First-principles data

Mg3CdO4 (P-6m2, hexagonal)
functional: SevenNet-0 (machine-learned potential)
elastic tensor component C44: 63.96 GPa
Voigt-Reuss-Hill Poisson ratio ν_VRH: 0.349
isotropic aggregate VP: 6.390 km s⁻¹
polycrystalline transverse sound velocity: 3.077 km s⁻¹
Debye temperature from elastic constants: 440.0 K

LaCo2GeP (I4mm, tetragonal)
functional: MACE-MPA-0 (machine-learned potential)
elastic tensor component C44: 84.61 GPa
Voigt-Reuss-Hill Poisson ratio ν_VRH: 0.262
isotropic aggregate VP: 5.133 km s⁻¹
polycrystalline transverse sound velocity: 2.915 km s⁻¹
Debye temperature from elastic constants: 382.1 K

Cs2ZnF5 (P4/mmm, tetragonal)
functional: SevenNet-l3i5 (machine-learned potential)
elastic tensor component C44: 5.99 GPa
Voigt-Reuss-Hill Poisson ratio ν_VRH: 0.305
isotropic aggregate VP: 2.734 km s⁻¹
polycrystalline transverse sound velocity: 1.448 km s⁻¹
Debye temperature from elastic constants: 170.0 K

Rb2CsTcO4 (I-4)
functional: MACE-MPA-0 (machine-learned potential)
elastic tensor component C44: 6.09 GPa
Voigt-Reuss-Hill Poisson ratio ν_VRH: 0.369
isotropic aggregate VP: 2.703 km s⁻¹
polycrystalline transverse sound velocity: 1.230 km s⁻¹
Debye temperature from elastic constants: 144.2 K